DFT results

When VTa17N9 (Cm) is calculated with DFT-HSE06, the density of states within about 0.4 eV of the Fermi level is 0.289 states/eV per atom.
We ran HISS on Au-site Ag in AuPt3Sr2Ge4 (P-4m2) (1 in 4) and found that its density of states within about 0.4 eV of the Fermi level is 0.325 states/eV per atom.
We ran LDA (VWN) on a neutral Ta vacancy in Ta2NbRu (Fm-3m) (32-atom cell) and found that its density of states within about 0.4 eV of the Fermi level is 0.778 states/eV per atom.
When Sc-site Nb in NiRhScY (F-43m) (1 in 8) is calculated with SOGGA, the density of states within about 0.4 eV of the Fermi level is 0.691 states/eV per atom.
When Al3ReU2 (P63/mmc) is calculated with rVV10, the density of states within about 0.4 eV of the Fermi level is 1.547 states/eV per atom, the spin polarisation near the Fermi level is 54.11 % and the largest spin moment on one atom is 1.968 μB.
When B-site Cl in AlTaB (C2/c) (1 in 10) is calculated with r²SCAN+SOC, the density of states within about 0.4 eV of the Fermi level is 0.300 states/eV per atom.
We ran DFT-HSE06 on Pt-site Ag (10-fold site) in Ga6Pt4Ca (P-6m2) (1 in 12) and found that its density of states within about 0.4 eV of the Fermi level is 0.297 states/eV per atom.
When InBP2 (R3m) is calculated with DFT-r2SCAN, the density of states within about 0.4 eV of the Fermi level is 0.060 states/eV per atom.
We ran r²SCAN+rVV10 on V substituting for Cr in WMo2Cr (P4/mmm) (1 in 8) and found that its density of states within about 0.4 eV of the Fermi level is 0.585 states/eV per atom.
When Nb-site Si in cubic NbC (1 in 16) is calculated with DFT-PBEsol, the density of states within about 0.4 eV of the Fermi level is 0.382 states/eV per atom.
When ZnAl5 (P2/m) is calculated with M06-SX, the density of states within about 0.4 eV of the Fermi level is 0.273 states/eV per atom.
We ran DFT-HSE06 on a neutral Y vacancy in YRhPt (Imma) (36-atom cell) and found that its density of states within about 0.4 eV of the Fermi level is 0.584 states/eV per atom.
When Au2Sr2Ge3 (P21/m) is calculated with DFT-PBEsol, the density of states within about 0.4 eV of the Fermi level is 0.341 states/eV per atom.
When a neutral Sr-on-Al antisite defect (site 1 of 3) in Al6Zn2Sr (P4/mmm) (36-atom cell) is calculated with rev-vdW-DF2, the density of states within about 0.4 eV of the Fermi level is 0.411 states/eV per atom.
When the neutral Mo vacancy (site 1 of 5) in Mo7TaN8 (Cm) (32-atom cell) is calculated with HISS, the density of states within about 0.4 eV of the Fermi level is 0.320 states/eV per atom.
We ran DFT-PBEsol on Cd substituting for In in Ir5InAl4 (P4/mmm) (1 in 4) and found that its density of states within about 0.4 eV of the Fermi level is 0.229 states/eV per atom.